First-principles data

Cs3RbGe2Cl6Br2 [Amm2] | PBEsol | formation energy -1.54 eV/atom